Q: What does SevenNet-l3i5+D3(BJ) (machine-learned potential) give for As2SSe2 [R-3m]?
A: The volume per atom is 20.6 Å3/atom.

Task: estimate the r2SCAN+SOC result for ZnAg2GeS3Te [#8].
Answer: volume per atom 23.4 Å3/atom

Task: estimate the r²SCAN result for V3Al [Pm-3n] (remark: doubtful).
Answer: volume per atom 13.7 Å3/atom

Q: What does r2SCAN+rVV10 give for Sc4Ag4Al3Ga [Imm2]?
A: The volume per atom is 18.5 Å3/atom.

Task: estimate the PET-OMat-S (machine-learned potential) result for barium silver silicide (BaAg2Si2) [#139] (+1% biaxial strain in the (110) plane).
Answer: volume per atom 22.3 Å3/atom

Task: estimate the rVV10 result for HfSeS [#10].
Answer: volume per atom 24.3 Å3/atom

Task: estimate the r²SCAN result for Pt2AsP3 [#4].
Answer: volume per atom 16.2 Å3/atom

Task: estimate the PBEsol result for Mo2TiSi3 [Amm2] (+1.5% uniaxial strain along [010]).
Answer: volume per atom 14.1 Å3/atom

Q: What does rVV10 give for vanadium molybdenum sulfide (VMoS4) [#6]?
A: The volume per atom is 17.9 Å3/atom.

Task: estimate the PBEsol result for intermetallic TiV2Co6Sn3 [#71] (at 16 GPa).
Answer: volume per atom 12.3 Å3/atom

Q: What does optB86b-vdW give for intermetallic TaRhCo4 [#216]?
A: The volume per atom is 12.1 Å3/atom.

Task: estimate the HSE12 result for zirconium monogermanide (ZrGe) [#63] (+3% biaxial strain in the (001) plane).
Answer: volume per atom 19.2 Å3/atom

Q: What does r2SCAN+SOC give for MoSiC2 [#160]?
A: The volume per atom is 11.6 Å3/atom.

Task: estimate the vdW-DF3-opt2 result for Mo3HfS6Te2 [#156].
Answer: volume per atom 20.3 Å3/atom

Q: What does PBEsol give for hafnium tungsten vanadium carbide (HfW2VC4) [#123]?
A: The volume per atom is 10.3 Å3/atom.

Task: estimate the PBEsol result for barium zirconium sulfide (BaZrS3) [#12].
Answer: volume per atom 24.7 Å3/atom